{"compound": "Ca4PdCd3", "space_group": "Im-3m", "method": "phonons alone in r2SCAN, at 300 K", "electron λ_mfp (300 K, r2SCAN) [nm]": 7.3}
{"compound": "filled skutterudite LaRu4As12", "space_group": "Im-3", "method": "r2SCAN", "E_form [eV per atom]": -0.6}